Computed values

homogeneous gas-phase protolytic reaction between TiBr₄ and N₂H₄ producing Ti(NH₂NH)Br₃ and HBr by r2SCAN-D4//ωB97X-D3(BJ) (remark: the same calculation in ωB97M-V missed its lab check on transition metals' reaction enthalpies) -> ΔrH(298 K) 2.2 kJ/mol
GaEt3 adsorbed on bare Ru(0001), coverage 0.99 per nm², intact by r2SCAN+rVV10 (remark: at best metastable, as a reacted form is lower in r2SCAN+rVV10) -> adsorbate net charge from Bader analysis -0.14 e, change in surface work function due to the adsorbate -1.09 eV
non-resonant production of the As⁺/I⁻ ion pair by electron impact on gaseous AsI by B2GP-PLYP-D3(BJ)//ωB97X-D3(BJ) (remark: not checked against measurements; an atom's spin-orbit lowering may be too small) -> thermochemical onset at 0 K 8.83 eV
single Li atom adsorbed on a suspended h-BN monolayer by rev-vdW-DF2 (remark: a further charge may be stable) -> ground-state charge for electron chemical potential at midgap 1 e
an O vacancy in amorphous In-Ga-Zn oxide (In:Ga:Zn = 1:1:2), 162-atom sample no. 6 by HSE06 (relaxed in HSE06) + transition-state theory with r2SCAN prefactors (remark: a learned potential made the glass; not checked against measurements) -> activation energy of the defect's diffusivity at charge +2, 100 to 400 °C 1.07 eV, log D0 (base 10, D0 in cm²/s) from the Arrhenius relation D = D0 exp(-Ea/kT), q = +2, 100 to 400 °C -1.6
one Ar atom on free-standing monolayer h-BN with a four-atom hole (one N and its three neighbours) whose 6 rim atoms each carry one H by r2SCAN+rVV10 -> zero-point vibrational energy (ZPVE) correction at the penetration transition state, referenced to the free gas 0.030 eV
solid C2H8ClNOSi (SMILES C[N+]1(C)O[SiH2-]1Cl), molecular crystal, space group P-1, 2 formula units per primitive cell by rev-vdW-DF2 (remark: this method missed its lab check on differences between like compounds; the molecule's bonding changes as it leaves the crystal; this functional's sublimation energies depend on the pseudopotentials) -> static sublimation energy without vibrational contributions 69.6 kJ/mol, enthalpy of sublimation at 298 K 64.0 kJ/mol, cohesive energy of the crystal relative to unrelaxed molecules 76.9 kJ/mol, intramolecular energy change on going from the crystal conformation to the relaxed gas-phase conformation -7.4 kJ/mol
amorphous In-Ga-Zn-O (In:Ga:Zn = 4:1:1), O atom (bonded to 3 In; 3.25 Å from the defect) at an O vacancy (charge +2; the missing O was bonded to 1 In, 1 Ga and 2 Zn; nearest metals In at 2.3 Å, Zn at 2.4 Å, Zn at 2.5 Å, Ga at 3.1 Å and Zn at 3.2 Å) by LAK on r2SCAN geometries (remark: such values missed their lab check; a learned potential made the glass; includes a lasting rearrangement of the glass) -> NQCC C_Q for ¹⁷O 5.32 MHz
(101)-oriented α-cristobalite SiO₂ with a single-silanol surface concentration of 4.9 × 10¹⁴ cm⁻², Hf atom (in a molecule with no bond to the surface; bonded to 3 N and 5 C) of intact adsorbed HfCp(NMe2)3, coverage 0.61 per nm² by r2SCAN ΔSCF on r2SCAN+rVV10 geometries (remark: not checked against measurements; less sure for a transition metal in a compound) -> Hf 4f7/2 binding energy shift with respect to Hf coordinated by 3 N and 5 C in gas-phase CpHf(NMe2)3 0.77 eV, initial-state part of the Hf 4f7/2 shift (relative to Hf bonded to 3 N and 5 C in gaseous HfCp(NMe2)3) 1.30 eV, final-state (screening) part of the Hf 4f7/2 shift (relative to Hf bonded to 3 N and 5 C in gaseous HfCp(NMe2)3) -0.53 eV
bare amorphous HfO2, ligand transfer O* + SiF4 → O-SiF3* + F*, which hands F to a top Hf atom (originally bonded to 5 O), 1.19 nm² cell by HSE06-D3(BJ)//r2SCAN+rVV10 (remark: not checked against measurements; one patch of a glass that a learned potential made) -> reaction energy with the separated reactants as the zero of energy -2.57 eV, minimum ΔE_rxn over the sites sampled (separated reactants → product) -2.97 eV
bare Cu(111), reaction CoCp2 → C10H9Co* + H* (by C-H scission; CoCp2 = bis(cyclopentadienyl)cobalt) at a full inhibitor layer of aniline (bound by aniline → C6H6N* + ½ H2; 5.4 per nm²), 1.48 nm² cell, gas at 10 Pa by transition-state theory on optB88-vdW//r2SCAN+rVV10 (remark: not checked against measurements; a structure isn't fully relaxed; a surface atom is drawn up, over an unknown barrier; from a constrained structure, not a true saddle; with estimated vibrations) -> log10 of the first-order rate constant for reaction of the adsorbed species, in s⁻¹, at 250 °C -14.2
gaseous SiMeCl, name: chloro(methyl)silicon by ωB97M-V without VV10//ωB97X-D3(BJ) -> electric dipole moment 1.75 D